Computed values

formula, symmetry, theory, mean atomic volume [Å3/atom]
Bi4STeSe4, Cm, GFN1-xTB (tight binding), 26.0
Fe3Mn, "P4/mmm, tetragonal", MEAM (force field), 11.8